formula, space group, case, theory, ionization energy [eV]
(11-20)-oriented trigonal CsPbBiCl6 surface, "P312, no. 149", 14.6 Å thin film, HSE06, 7.59
(11-20)-oriented rhombohedral MgPb2Sn2S5 surface, "R3m, no. 160", 8.0 Å thin film, r²SCAN+SOC, 4.84
Sb6SeTe8, -, "neutral vacant Te site (VTe) (site 2 of 4) in a sheet, 30 atoms per supercell", HSE12, 5.24
(010)-oriented monoclinic K2Cd3SnP4 surface, "Cm, no. 8", 4.3 Å thin film, BEEF-vdW, 3.62